crystal	space group	system	method	remark	result	observed
trigonal TaTi3Se8	P-3m1, trigonal	V_Ti⁰ center (site 1 of 2), 36 atoms per supercell	PBE+D3(BJ)	-	DOS near EF (about ±0.4 eV) 0.498 states/eV per atom	-
NiCu	-	(11-20)-oriented film, ~7 Å slab cut parallel to {110} of the cubic parent structure, with Ru occupying the outermost Cu sites	r2SCAN	-	DOS near EF (about ±0.2 eV) 0.876 states/eV per atom; spin polarisation near the Fermi level -70.35 %; maximum local spin moment 2.088 μB	-
galena (PbS)	Fm-3m	(110) surface, 18.8 Å film	optB86b-vdW	doubtful: it includes the strain energy of another functional's geometry	surface energy γ 0.6 J/m2	-
tetragonal InSn	P4/mmm, tetragonal	-	LDA	-	calculated band-gap energy 0.0 eV	InSn (phase not stated): band gap = 0 eV (a metal, no gap)